Simulation summary

r²SCAN+rVV10 run on Y8GeSb4Se3 in R-3m finished: small-sphere absorption in water over the 400–700 nm range = 13 μm²/μm³, small-sphere absorption in water over the 700–1350 nm range = 7.8 μm²/μm³
r2SCAN meta-GGA run on SrSc₂Ga₄ in Immm finished: small-sphere absorption in water over the 400–700 nm range = 17 μm²/μm³, small-sphere absorption in water over the 700–1350 nm range = 6.6 μm²/μm³
r2SCAN meta-GGA run on LiCa₂Pd₃ in R3̄m finished: small-sphere absorption in water over the 400–700 nm range = 21 μm²/μm³, small-sphere absorption in water over the 700–1350 nm range = 8.8 μm²/μm³
r2SCAN meta-GGA run on Nb₂Cr₃Al in R3̄m finished: small-sphere absorption in water over the 400–700 nm range = 10 μm²/μm³, small-sphere absorption in water over the 700–1350 nm range = 3.4 μm²/μm³
r2SCAN meta-GGA run on LaGa6 in P4/nbm finished: small-sphere absorption in water over the 400–700 nm range = 10 μm²/μm³, small-sphere absorption in water over the 700–1350 nm range = 3.1 μm²/μm³
r2SCAN meta-GGA run on NiAuGe₂ in P3̄m1 finished: small-sphere absorption in water over the 400–700 nm range = 16 μm²/μm³, small-sphere absorption in water over the 700–1350 nm range = 3.5 μm²/μm³
r2SCAN meta-GGA run on TaNb₃Zn₈ in P3m1 finished: small-sphere absorption in water over the 400–700 nm range = 16 μm²/μm³, small-sphere absorption in water over the 700–1350 nm range = 3.6 μm²/μm³
r2SCAN meta-GGA run on La₂IrCu in P4/mmm finished: small-sphere absorption in water over the 400–700 nm range = 16 μm²/μm³, small-sphere absorption in water over the 700–1350 nm range = 7.4 μm²/μm³